First-principles data

Crystal & Symmetry & Method & Remark & Shear modulus (Hill average) [GPa] & Young's modulus (Hill average) [GPa] & Elastic constant C11 [GPa] & Elastic constant C12 [GPa] & Elastic constant C13 [GPa] & Elastic constant C33 [GPa] \\
\hline
Ru4CuAl5 & P4/mmm & PET-OMAD-S (machine-learned potential) & - & 94.78 & 242.5 & 276.5 & 143.0 & 130.0 & 289.3 \\
Ru5Co7 & P3m1 & MACE-MPA-0 (machine-learned potential) & - & 123.5 & 314.8 & 427.7 & 156.1 & 124.2 & 426.0 \\
MnCo4Ga5 & P4/mmm & DFT (r2SCAN) & doubtful & 56.05 & 149.3 & 183.4 & 108.3 & 145.2 & 182.2 \\
SrPtTeO6 & P312 & MACE-MPA-0 (machine-learned potential) & - & 40.93 & 107.2 & 187.8 & 86.80 & 50.99 & 122.3 \\